At the ωB97M(2)//PBE0-D3(BJ) level, the gas-phase reaction SnH3(tBu) → SnH4 + Me2C=CH2 (remark: not checked against measurements) shows a reaction enthalpy change, ΔH$_{rxn}$ (298 K) of 83.5 kJ mol⁻¹. At the DFT (LDA) level, halite-type Al$_{0.67}$Sc$_{0.33}$N with yttrium replacing 2.08% of the host cations (cell and ions relaxed to zero stress, single Al$_{31}$Sc$_{16}$YN$_{48}$ SQS cell) (remark: the same calculation in r2SCAN+rVV10 missed its lab check) shows an energy relative to the wurtzite-type (B4) structure of 17.2 meV per formula unit. According to DFT-r2SCAN, an In atom (with a share of the trapped electrons; neighbours O at 2.27, 2.30, 2.35, 2.44 and 2.51 Å; H at 2.03 Å; nearest metal Ga at 2.73 Å; 1.74 Å from the defect) at an O vacancy holding one H (charge -1; as H on metal; the missing O was bonded to 2 In and 1 Ga; nearest metals Ga at 1.7 Å, In at 1.8 Å, In at 2.2 Å, Ga at 3.3 Å and Zn at 3.5 Å) in a-InGaZnO$_{4}$ cooled at a rate of 3 × 10¹² K/s (remark: not checked against measurements; a learned potential made the glass; it may ionize in a larger cell; metals trap two of the electrons, and in HSE06 such forms are almost never as stable as charge +1; without the cell's charged background, about 0.2 eV higher per unit of positive charge; with the core hole its sign may differ) has an In 1s XPS binding energy shift (initial-state approximation) referenced to the mean of all In sites in the defect-free film of 0.40 eV and an initial-state chemical shift of the In 1s XPS binding energy from the same atom's defect-free value of 0.27 eV. At the transition-state theory on rev-vdW-DF2//r2SCAN+rVV10 level, (cyclopentadienyl)tris(dimethylamido)hafnium adsorbed on a full inhibitor layer of hexafluoroacetylacetone (enol) (bound by Hhfac + OH* → C5HO2F6* + H2O; 2.5 per nm²), less one molecule per cell, on amorphous HfO$_{2}$ with 6.7 OH/nm² (A = 1.19 nm² per cell) (remark: not checked against measurements; one patch of a glass that a learned potential made; the reference layer relaxed to a lower form; with estimated vibrations) shows an activation energy for molecular desorption from the Arrhenius equation at 250 °C of 0.70 eV, a common logarithm of k$_{des}$ in s⁻¹ for the molecularly adsorbed species leaving intact at 150 °C of 10.7 and a common logarithm of k$_{des}$ in s⁻¹ for the molecularly adsorbed species leaving intact at 250 °C of 12.3. According to DFT-r2SCAN, interstitial H ($\mathrm{H_{i}}$) diffusion in MoC in P$\bar{6}$m2 (remark: not checked against measurements; the barrier along one axis is at rougher settings; one hop wasn't confirmed by a DFT saddle, so a barrier may be higher) has an activation energy for migration along [001] neglecting zero-point energy of 0.51 eV and a ZPE-corrected diffusion barrier along [001] of 0.41 eV. According to DFT-PBEsol, the band of the bend of OH bonded to Si (mixed with the motion of the slab's own bonds; Si-O stretch of OH bonded to Si; the higher in wavenumber of 2 such; 3 modes per cell) at the reacting site before the step O-H* + HfCl4 → O-HfCl3* + HCl on SiO$_{2}$(101) (α-cristobalite, 4.9 single silanols/nm²) (in-plane cell area of 1.6 nm²) (remark: not checked against measurements) has an IR intensity per cell from the dynamic dipole normal to the surface of 27 km/mol. At the r2SCAN+rVV10 level, the reaction Si-O + HBr → Si-Br + H-O of one molecule with one Si-O bond in low-k organosilicate glass (SiCOH) with a 2:3 CH3:Si ratio (Si$_{27}$C$_{18}$O$_{45}$H$_{54}$ supercell) (state: TS, site: one bond picked for low E$_{TS}$, r = 1.65 Å, attacked Si coordination: 3 O + 1 C, leaving O coordination: 2 Si at 127° to the bond) (remark: the glass is a bond-switching model) shows a partial charge of the attacked silicon from Bader analysis of 2.99 e, an atoms-in-molecules (AIM) net charge of the leaving oxygen of -1.52 e, an AIM charge on the bromine atom from the reactant molecule of -0.66 e and a q$_{Bader}$(transferred H) of 0.65 e. At the DFT-r2SCAN level, polar orthorhombic (Pca21) ZrO2 with Co on 6.25% of the cation sites and compensating vacancies on 3.12% of the O sites (stress-free, one quasi-random Zr30Co2O62 cell, uniform polarization reversal with oxygen crossing the cation planes, through Pbcm) (remark: not checked against measurements) shows a switching barrier E$_{b}$ of 128.0 meV per formula unit, an energy difference between the reversed and initial states at fixed dopant positions of 0.1 meV per formula unit and a ½ΔP on switching, c-axis component of 66.2 μC cm⁻². At the RPBE level, O at the Ru(0001)/TiN(111) coincidence interface with N-terminated TiN (1 solute per 1.01 nm², 16:13 surface unit cell match, twist angle 13.9°, TiN strain 0.3% and 0.3%) (remark: the same calculation in r2SCAN missed its lab check; an idealized interface, with no sites tried inside the TiN) shows a Rice-Wang change in work of separation per solute atom, solute on the Ru fracture surface (negative if embrittling) of -2.19 eV. At the HSE06-D3(BJ)//r2SCAN+rVV10 with a CCSD(T) cluster correction level, the etch step (*Si)Ge(OH)3 + H2O(g) → *SiH + Ge(OH)4(g) (H2O breaking the last Ge-Si back bond; once the site has reacted with 2 H2O) on hydrogen-passivated Si$_{0.5}$Ge$_{0.5}$(100)-2×1 surface with a single H bonded to every dimer atom (four-coordinate Ge site, Ge-O = 1.78/1.79/1.80 Å and Ge-Si = 2.39 Å in the initial state, 2.39 Å bond dissociates, 1.22 nm² periodic cell) (remark: r2SCAN+rVV10 missed its lab check on barriers; a higher saddle may lie on the way; one random arrangement of the alloy; the saddle covers only part of the step) shows an E(TS) − E(adsorbed reactants) of 2.02 eV and a transition state energy E$_{TS}$ referenced to the free reactants of 1.62 eV. At the scalar-relativistic PBE0 level, a free pair of neutral argon and lead atoms (collision: head-on, energy: CM frame, electronic state: lowest found) (remark: not checked against measurements) shows a r$_{min}$(E = 300 eV) of 0.881 Å, a r$_{min}$(E = 1000 eV) of 0.634 Å and a r$_{min}$(E = 3000 eV) of 0.4424 Å. At the r2SCAN+rVV10 level, a surface Al atom (bonded to 4 O, and to F of the adsorbate; 1.1 Å below the adsorbate-free surface's top heavy atom) beside reacted HF (split into F (on Al) and H (on O)) on amorphous Al$_{2}$O$_{3}$ with 7.2 OH groups/nm² (coverage = 0.90/nm2) (remark: one small patch, and a learned potential made the glass; the surface is metastable, as it has a lower form; other products may be lower) shows a smallest bonded Al–O distance of 1.78 Å, a longest Al–O bond of 2.01 Å and a d(Al–F_ads) of 1.71 Å.